Simulation summary

Zn<sub>2</sub>SnSiAs<sub>4</sub> (space group I-42m, no. 121), ε<sub>biax</sub> = -1.6% in the (001) plane by PET-OMAD-S (machine-learned potential) -> volume 22.8 Å³ per atom